DFT results

With r2SCAN, we obtain for the tetragonal AlInMgSb4Sn (103) surface in I-4 a surface energy γ of 0.57 J m-2.
Calculations on monoclinic hafnium zirconium oxide (HfZrO4) in P2_1 (temperature: 300) with Boltzmann equation in r2SCAN yield a r2SCAN direction-averaged lattice thermal conductivity κL at 300 K of 8.6 W/(m·K), a 300 K lattice thermal conductivity (LTC) in the lowest-κ direction from r2SCAN Boltzmann transport calculations of 7.77 W/(m·K), a max/min LTC anisotropy at 300 K (DFT-r2SCAN + BTE) of 1.27, an average frequency-normalised phonon broadening at 300 K at the r2SCAN level of 1.8 % and a ratio of coherence conductivity κc to total lattice thermal conductivity κL at 300 K (BTE with the r2SCAN functional) of 4.76 %.